Computed values

G₀W₀@r²SCAN + r²SCAN relaxation energies run on 3C-CSi, Cl_C (remark: an unsure finite-size correction; not converged with the cell's size; not checked against measurements) finished: transition level above valence band (+3/+2) = 1.46 eV
DD-r²SCAN run on m-HfO₂, Irᵢ, in its lowest form at each charge (remark: not checked against measurements) finished: transition level above valence band (+2/+1) = 2.84 eV, pressure coefficient of the transition level's height above the valence band (+2/+1) = 13 meV/GPa, pressure coefficient of the transition level's depth below the conduction band (+2/+1) = -5 meV/GPa
DD-RSH-CAM run on alpha-Si3N4 (P31c), Zr on Si's site, on the 6c site with 4 N neighbours at a mean 1.74 Å (remark: less sure for a partly filled d or f shell; the carriers may be the host's own; a charge may not be stable) finished: transition level above valence band (-1/-3) = 6.30 eV, transition level below conduction band (-1/-3) = 0.95 eV, transition level above valence band (-3/-4) = 6.51 eV, transition level below conduction band (-3/-4) = 0.75 eV
G₀W₀@r²SCAN + r²SCAN relaxation energies run on diamond cubic Si, N_Si (remark: not converged with the cell's size; not checked against measurements) finished: transition level above valence band (0/-1) = 1.03 eV